| crystal | symmetry | case | method | remark | result |
|---|---|---|---|---|---|
| hexagonal Co | P6_3/mmc | unsupported 2.98-nm-thick nanosheet with (10-10) faces, made, 28 atomic layers, Co termination top and bottom, bulk-truncated d12 = 0.71 Å | r²SCAN on rescaled PBEsol geometries | this method missed its lab check on elements' work functions | WF 4.73 eV |
| Ir(100) slab with a SiF adsorbate layer | - | simulation cell of 1.19 nm² in the surface plane | rev-vdW-DF2 | a forced packing, past saturation | eΦ at an adsorbate coverage of 13.4 per nm² 6.05 eV; average net Bader charge on each adsorbate at 13.4 nm^-2 1.32 e |
| orthorhombic NiSi | Pnma | unsupported 1.17-nm-thick nanosheet with (010) faces, made, slab of 7 atomic layers, ordered Cl adlayer (3.5 atoms/nm²) on the top surface | r2SCAN meta-GGA | this method missed its lab check on elements' work functions | work function Φ averaged over both faces 4.97 eV |
| adlayer of N(CH3)2 on the Al-terminated (10-11) surface of Ni2Al3 | - | simulation cell of 1.21 nm² in the surface plane | rev-vdW-DF2 | the surface itself rearranges; may be far too high, as forms that rebuild the surface were set aside | eΦ at an adsorbate coverage of 6.6 per nm² 3.35 eV; average net Bader charge on each adsorbate at 6.6 nm^-2 -0.84 e |
| initially clean Au(111) after adsorption of 27.5 F atoms per nm² | - | lateral cell area of 0.87 nm² | RPBE//r²SCAN+rVV10 | a rebuilt layer, which a real surface needn't reach; r2SCAN+rVV10 missed its lab check on level shifts | work function (WF) 7.26 eV; Φ(modified) − Φ(unmodified) 2.26 eV |
| an adlayer of OH on Al/Cu-terminated θ-CuAl2(101) | - | 1.41 nm² cell | rev-vdW-DF2 | the surface itself rearranges; at best metastable in rev-vdW-DF2; lies above a mixture of thinner and denser layers in rev-vdW-DF2; may be far too high, as forms that rebuild the surface were set aside | eΦ at an adsorbate coverage of 10.7 per nm² 3.55 eV; average net Bader charge on each adsorbate at 10.7 nm^-2 -0.90 e; eΦ at an adsorbate coverage of 11.4 per nm² 3.43 eV; average net Bader charge on each adsorbate at 11.4 nm^-2 -0.88 e |
| trigonal Al3Pt2 | P-3m1 | unsupported 0.52-nm-thick nanosheet with (0001) faces, made, 5-atomic-layer slab, Al-terminated on both sides, unrelaxed spacing of 0.97 Å to the subsurface Pt layer | PBEsol on rescaled r²SCAN geometries | this method missed its lab check on elements' work functions | WF 4.45 eV |
| initially clean Ru(10-10) after adsorption of 6.5 I atoms per nm² | - | lateral cell area of 0.92 nm² | r²SCAN+rVV10 | its electronic state is in doubt; r2SCAN+rVV10's magnetism here may be an artefact; this method missed its lab check on level shifts | work function (WF) 4.26 eV; Φ(modified) − Φ(unmodified) -0.60 eV |